DFT results

Pnma GeS (100) on a F-43m BP (100) substrate by r²SCAN+rVV10 => shortest interatomic distance across the interface 1.83 Å
Bi3In5S12 (space group C2/m, No. 12), hole carriers by r²SCAN with spin–orbit coupling => highest power factor normalised by the relaxation time at 900 K 8.4 ×10¹⁰ W/(m K² s)
Sr2MgAl2 (space group Immm, No. 71) by r2SCAN meta-GGA => magnitude of the Mg quadrupole coupling constant 9.03 MHz, max. NQR freq. (Mg) 2.70 MHz, Al-site V_zz 1.16 ×10²¹ V/m², η of the EFG at Al 0.87, magnitude of the Al quadrupole coupling constant 4.10 MHz, max. NQR freq. (Al) 1.11 MHz
Ti2IrPd5 (space group Pbam, No. 55), 193Ir Mössbauer parameters by r2SCAN meta-GGA => nuclear quadrupole splitting of Ir -1.78 mm/s, Ir-site V_zz -11.4 ×10²¹ V/m², η of the EFG at Ir 0.24
Cr2Rh3Pt4 (space group C2/m) by r2SCAN meta-GGA => Cr-site V_zz -0.16 ×10²¹ V/m², η of the EFG at Cr 0.77, magnitude of the Cr quadrupole coupling constant 0.575 MHz
Y2AuIn8 (space group P4/mmm, No. 123), 197Au Mössbauer parameters by r2SCAN meta-GGA => nuclear quadrupole splitting of Au 0.48 mm/s, Au-site V_zz 4.48 ×10²¹ V/m², η of the EFG at Au 0.00
NbFePt3 (space group C2/c) by r²SCAN with spin–orbit coupling => magnetocrystalline anisotropy coefficient 0.35 MJ/m³, E_MAE 0.16 meV per magnetic atom, anisotropy field 1.8 T, κ (magnetic hardness) 1.35, theoretical (BH)_max 48 kJ/m³
Pnnm Bi2O2S (011)/P4mm BaTiO3 (100) heterointerface by r²SCAN+rVV10 with HSE06 band edges (remark: this method missed its lab check) => electron barrier from the substrate into the film -0.99 eV